Simulation summary

MoO2Br2/Mo(110) adsorption system by rev-vdW-DF2 (remark: this method missed its lab check on binding energies) => harmonic free energy of adsorption at 10 Pa (200 °C) -4.01 eV, harmonic free energy of adsorption at 10 Pa (300 °C) -3.72 eV, harmonic free energy of adsorption at 10 Pa (400 °C) -3.43 eV